Calculated properties

We ran DFT-HSE06 on an interstitial O2 molecule in amorphous InGaZnO4 (cooled at 3 K/ps) (at a site beside a void where it rests at charge 0 as a triplet O2 molecule, with O bonded to no metal, and O bonded to no metal, Fermi level at the conduction band minimum, against O2 gas) (remark: a learned potential made the glass; not checked against measurements, and a related check on crystals missed; without dispersion; one site in one model) and found that its formation energy (charge 0) is 0.80 eV, its formation energy (charge -1) is 0.36 eV and its formation energy (charge -2) is 0.23 eV.
We ran rev-vdW-DF2 on O* on Ru(0001) with 9.8 pre-adsorbed CO* per nm² (periodic surface cell of 1.02 square nanometres) (remark: this method missed its lab check on clean surfaces) and found that its formation energy (against H2O(g) and H2(g)) is -0.13 eV and its change in adsorption energy from the clean surface (positive if weaker) is 0.50 eV.
We ran rev-vdW-DF2 on COOH adsorbed on Mo(110) precovered with 6.2 O per nm² (1.12 nm² cell) (remark: this method missed its lab check on clean surfaces) and found that its formation energy (against H2O(g), CH4(g) and H2(g)) is 0.79 eV and its change in adsorption energy from the clean surface (positive if weaker) is 0.24 eV.